1. pseudobrookite Ga2TiO5: an independent-particle absorption spectrum (r²SCAN+rVV10, shifted to HSE06's gap) theoretical height of the onset of absorption above the band gap 0.40 eV, birefringence at 589 nm 0.054, refractive index at 589 nm 2.05
2. triclinic CsSb2S4 [P-1, triclinic]: an independent-particle absorption spectrum (r²SCAN, shifted to HSE06's gap) theoretical height of the onset of absorption above the band gap 0.59 eV, birefringence at 589 nm 0.460, refractive index at 589 nm 3.20
3. tetragonal Sr3GeO5 [P4/ncc, tetragonal]: an independent-particle absorption spectrum (r²SCAN, shifted to HSE06's gap) theoretical height of the onset of absorption above the band gap 0.13 eV, birefringence at 589 nm 0.012, refractive index at 589 nm 1.79
4. Y4O4S3 [Amm2]: an independent-particle absorption spectrum (r²SCAN, shifted to HSE06's gap) theoretical height of the onset of absorption above the band gap 0.66 eV, birefringence at 589 nm 0.600, refractive index at 589 nm 2.40
5. Bi2TiO5 [Cmc21], gap: HSE06, wavelength: 589, thickness: 500: an independent-particle absorption spectrum (r²SCAN, shifted to HSE06's gap) theoretical height of the onset of absorption above the band gap 0.13 eV, refractive index at 589 nm 2.24, birefringence at 589 nm 0.030
6. monoclinic AsSe2 [C2, monoclinic]: an independent-particle absorption spectrum (r²SCAN, shifted to HSE06's gap) theoretical height of the onset of absorption above the band gap 0.14 eV, birefringence at 589 nm 0.989, refractive index at 589 nm 3.87
7. trigonal InSiTe3 [P-31m, trigonal]: an independent-particle absorption spectrum (r²SCAN, shifted to HSE06's gap) theoretical height of the onset of absorption above the band gap 0.71 eV, birefringence at 589 nm 0.997, refractive index at 589 nm 4.21
8. tetragonal Ag2CdSiTe4 [I-4, tetragonal]: an independent-particle absorption spectrum (r²SCAN, shifted to HSE06's gap) theoretical height of the onset of absorption above the band gap 0.06 eV, birefringence at 589 nm 0.019, refractive index at 589 nm 3.48